crystal, symmetry, method, result
ZnIr2NiSc4, #166, DFT-r2SCAN, spectral width of the indefinite-permittivity range 0.00 eV; mean imaginary part of the interband dielectric function from 800 to 2500 nm 35
PdNiLa2Si4, #38, DFT-r2SCAN, Pd 4d orbital occupancy per atom 9.2; occupied Pd 4d band center relative to the Fermi level -4.26 eV; Si 3p orbital occupancy per atom 2.9; occupied Si 3p band center relative to the Fermi level -3.26 eV